Simulation summary

According to r2SCAN on r2SCAN+rVV10 geometries, 2H-MoTe2 (space group P63/mmc) with Br replacing 1% of the Te atoms (2.6×10²⁰ cm⁻³) (bulk layered crystal, periodic array of neutral dopants, at the undoped r2SCAN+rVV10 lattice, site symmetry m, no spin-orbit coupling) (remark: not checked against measurements; another form is close in energy, and other methods may prefer it) has an energy shift upon doping of the lowest majority-spin level of the split conduction band minimum of -0.011 eV, a spectral weight of the lowest level arising from conduction-band-edge splitting in the majority-spin channel of 82 %, a change in energy on doping of the second-lowest component of the split majority-spin conduction band edge of 0.084 eV and a percentage spectral weight of the second-lowest split CBM level, majority-spin channel of 10 %.
According to r2SCAN with half a core hole, an O atom (neighbours Ga at 1.87 Å (which has 4 O), Ga at 1.92 Å (4 O), Ga at 2.12 Å (5 O); 3.95 Å from the defect) at an O vacancy (charge +2; the missing O was bonded to 1 In and 2 Ga; nearest metals Ga at 2.4 Å, In at 2.5 Å, Ga at 2.9 Å, Ga at 2.9 Å and Ga at 3.3 Å) in In-Ga-Zn oxide (amorphous, 1:4:1 metal atomic ratio) (remark: such values missed their lab check; a learned potential made the glass) has an O K-edge NEXAFS onset shift referenced to the same atom without the defect of -0.77 eV and an O K-edge NEXAFS centroid shift referenced to the same atom without the defect of -0.35 eV.
At the ωB97M-V/SMD//B3LYP-D4 level, the aqueous cleavage of the Si-N bond of Si(NHSiH3)2(NH2)-NHSiH3 (a cluster model of silicon nitride) by HF (3 further explicit waters, etchant at 1 mol/L, associative path) (remark: this method missed its lab check; the change with temperature is unreliable; probably overstates the barrier, as another protonated group would leave first; ωB97M-V's Si-N barriers are far below those from measured etch rates) shows a log10(k_Eyring/s⁻¹) per bond at 80 °C with 1 mol/L etchant of 1.4.
According to HSE06-D3(BJ)//r2SCAN+rVV10, the etch step *GaCl + *O + HCl(g) → *GaCl-Cl + *O-H (HCl splitting its H-Cl bond; once the site has reacted with 1 HCl) on adsorbate-free amorphous InGaZnO4 (at a site with one Ga that starts bonded to O at 1.82, O at 1.85, O at 1.87 and Cl at 2.14 Å, 1.16 nm² cell) (remark: not checked against measurements; one patch of a glass that a learned potential made) has a reactant adsorption energy (negative if bound) of -0.76 eV.
According to rev-vdW-DF2, a 4-layer stack of BN in Ab Ba Ac Ca stacking (sites lettered from the bottom, anions in capitals) (remark: not checked against measurements; this method probably binds layers somewhat too strongly) has an interlayer binding energy per interface of 21.04 meV/Å^2.
At the LAK on r2SCAN geometries level, an H atom (of a hydroxyl; nearest O at 1.020 and 1.58 Å; its O has In at 2.20 Å (which has 6 O), In at 2.22 Å (6 O), In at 2.37 Å (6 O)) at interstitial H (charge -1; as a hydroxyl; nearest metals In at 2.5 Å, In at 2.5 Å, In at 2.7 Å, Zn at 2.8 Å and In at 2.9 Å) in amorphous ternary oxide containing indium and zinc in a mole ratio of 1 to 1 (remark: such values missed their lab check, which had only other elements; a learned potential made the glass; it may ionize in a larger cell; metals trap two of the electrons, and in HSE06 such forms are almost never as stable as charge +1) shows a C_Q(²H) of 0.148 MHz and a quadrupole asymmetry parameter η of 0.01.
According to r2SCAN molecular dynamics, the recoil ejection of GeCl from the surface of Si0.5Ge0.5(100)-(2×1), with one H on each dimer atom, then modified (H replaced by Cl: 4.9 per nm²) (kick along the outward normal to the group GeCl as a whole, which has 2 Ge-Ge and 1 Ge-Si bonds to the surface and whose Ge lies 2.06 Å below the highest atom, 1.22 nm² cell at 0 K, one trajectory after a recoil of 7.038 eV) has a change in potential energy ΔU at t = 176.79 fs of 5.57 eV and a change in potential energy ΔU at t = 227.39 fs of 5.54 eV.
At the PBEsol on r2SCAN geometries level, Ge on Ti's site in Ti5Si3 in P63/mcm (the lowest of the inequivalent sites, rich limits set by the pure elements or spontaneous vacancies, ignoring other compounds) (remark: not checked against measurements) shows a dissolution energy of Ge from bulk Ge (Ti-rich) of 1.94 eV and a dissolution energy of Ge from bulk Ge (Si-rich) of 0.60 eV.